1. NaCd2AlTe4 in Pmn21: at 0 K, r2SCAN+rVV10 largest clamped electro-optic coefficient 5.04 pm/V, clamped n³r along the optimal direction 77.6 pm/V, largest clamped electro-optic figure of merit n³r/ε with ε along the field 8.58 pm/V
2. ordered InSe0.5S0.5 in Cc: r2SCAN+rVV10 net magnetization 0.00 μB/atom
3. LiTaRhIn in F-43m: r²SCAN E_f -0.41 eV/atom
4. Mg2IrSn in P6_3/mmc: r²SCAN density ρ 7.79 g/cm³, E_hull (compound itself excluded from the hull) -93 meV atom⁻¹, cohesive energy E_c 3.90 eV/atom, electronic DOS g(E_F) 0.37 per eV per atom